Computed values

Compound, Symmetry, Case, Theory, Remark, Result
VMo3S7Se, "Cm, no. 8", -, optB88-vdW, doubtful: it includes the strain energy of another functional's geometry, formation energy -1.05 eV per atom
corundum-type V2O3, R-3c, -, GGA-PBEsol, doubtful, refractive index at 193 nm 2.356
ScIrRu2, "P4/mmm, no. 123", -, GGA-PBEsol, -, bulk modulus 241 GPa
ZrTaSTe3, P3m1, -, HSE06+D3(BJ), -, density of states within about 0.2 eV of the Fermi level 0.492 states/eV per atom
TaHf2Cr4Mo, "Pmmm, no. 47", -, MACE-MPA-0 (machine-learned potential), -, shear modulus (Hill average) 57.92 GPa; Young's modulus (Hill average) 153.8 GPa; Poisson's ratio (Hill average) 0.327; longitudinal speed of sound in a polycrystal 4.467 km/s; transverse speed of sound in a polycrystal 2.264 km/s; elastic Debye temperature 303.2 K
PtIn4, "Im-3m, no. 229", -, HSEsol, without LO-TO splitting, highest zone-center phonon frequency 205 cm⁻¹
Cd2WNbN4, P-6m2, at 10 GPa, TPSS, -, calculated band gap 0.00 eV
BaAs3, "C2/m, no. 12", -, r²SCAN, -, shortest distance from Ba to its first shell of neighbours 3.277 Å; longest distance from Ba to its first shell of neighbours 3.786 Å
Hf2Ti2IrCu, "P4/mmm, no. 123", "(001)-plane biaxial strain: -3.6%, cell clamped out of plane", LDA, -, "density of states within about 0.2 eV of the Fermi level 0.477 states/eV per atom; energy relative to the unstrained cell 53.93 meV/atom; mean in-plane stress, positive in tension -16.16 GPa"
Ba5Mn5O13, "P4/m, no. 83", with the lattice vectors of Sr5Mn5O13, r2SCAN+rVV10, -, density of states within about 0.4 eV of the Fermi level 0.081 states/eV per atom; spin polarisation near the Fermi level 99.99 %; largest spin moment on one atom 3.237 μB
HfTiPd2Ge4, "P4mm, no. 99", -, HISS, without LO-TO splitting, highest zone-center phonon frequency 247 cm⁻¹
YFe2Sn2, "I4/mmm, no. 139", -, r²SCAN, -, calculated band gap 0.00 eV